Al3As2N [Cmc2_1] by r²SCAN => longitudinal wave velocity of the polycrystalline aggregate 6.950 km s⁻¹, transverse wave speed cT in a polycrystalline solid 3.933 km s⁻¹, elastic-constant Debye temperature TD 500.8 K
AuLiO2 [Cmcm] by PBE0 => calculated VBM–CBM gap 3.57 eV
Li2BrClF8 [P-4] by PBEsol => mean atomic volume 15.8 Å³ per atom
ThRb2Br2I4 [C2/m] by r²SCAN (remark: doubtful) => mh* (harmonic average over directions) 1.329 m_e
Ni2CuSn [I4/mmm], -1% biaxial strain in the (001) plane by PET-MAD-S 1.6 (machine-learned potential) => lowest zone-center optical phonon frequency (negative if imaginary) 137.9 cm-1
AlSiP [P3m1] by r²SCAN => lowest zone-center optical phonon frequency (negative if imaginary) 100.7 cm-1, average κL at room temperature 93.42 W/m-K, in-plane (⊥ c) lattice thermal conductivity at room temperature 97.04 W/m-K, c-axis κ_lat at room temperature 86.16 W/m-K, Tr(κL)/3 at room temperature with zero isotopic mass variance 94.99 W/m-K
CuSbTe [Pnma] by r2SCAN+SOC (remark: doubtful: it includes the strain energy of another functional's geometry) => ΔHf -0.07 eV/atom
zirconium monoboride [Cmcm] by PBEsol => transverse wave speed cT in a polycrystalline solid 4.483 km s⁻¹, elastic-constant Debye temperature TD 623.9 K
Zn5CuNi2 [I4/mmm] by PBEsol => ΔHf -0.17 eV/atom
HgSr2O3 [R-3m] by HSE06 => calculated minimum vertical band gap 3.885 eV
SnTi3C [Pm-3m] by SG4 (remark: without LO-TO splitting) => highest Γ-point phonon frequency 641 cm-1
GaLaF6 [Fm-3m] by SevenNet-l3i5 (machine-learned potential) => Hill-averaged shear modulus GH 28.92 GPa, VRH-averaged elastic modulus E 77.86 GPa, c11 197.9 GPa, c12 27.56 GPa, c44 11.14 GPa, Voigt-Reuss-Hill Poisson ratio ν_VRH 0.346
CsHTe3 [P2_1] by PBEsol => electron effective mass m* 0.51 m_e
Pb3ZnS2Se2 [Pmm2] by PBEsol => lowest zone-center optical phonon frequency (negative if imaginary) -114.9 cm-1
A15 Cr3Ge, (111) in-plane biaxial strain of -4.5% by SCAN => calculated VBM–CBM gap 0.00 eV; vs expt.: unstrained Cr3Ge (A15, Pm-3n): band gap 0 eV (a metal, no gap)
VGeP [P4/nmm] by PET-MAD-S 1.6 (machine-learned potential) => bulk modulus B0 154 GPa